Q: What does r2SCAN (Freysoldt) give for vacancy on a threefold site in 4 nm of HfO<sub>2</sub> with a 3.85 nm SiO<sub>2</sub> underlayer?
A: The E<sub>b</sub> is 0.000 eV, the memory window ΔV<sub>th</sub> is 4.10 V, the log10 of the retention time in seconds is 10.3 and the base-10 logarithm of the erase time t<sub>erase</sub> in s is 0.0495.